Computed values

Compound  Case  Theory  Remark  d_min(Ru–Al), adsorbate Ru to surface Al [Å]  d_min(C–Al), adsorbate C to surface Al [Å]  Length of the longest Ru-C bond within the adsorbed species [Å]  Length of the longest C-O bond within the adsorbed species [Å]
Ru(CO)2/Al-terminated RuAl(100) with an O precoverage of 16.7 nm⁻²  1.07 nm² cell  rev-vdW-DF2  the surface itself rearranges; the layer rearranges into a lower form than its reference; the layer has a lower arrangement that the search missed  2.51  2.47  1.90  1.16